First-principles data

At the DFT-PBEsol level, V3WN4 in Pmm2 shows a resistivity at 300 K of 10.0 μΩ cm.